Calculated properties

Compound; Symmetry; Method; r2SCAN band gap without spin-orbit coupling [eV]
Rb6H4S; Cmcm; r2SCAN; 2.84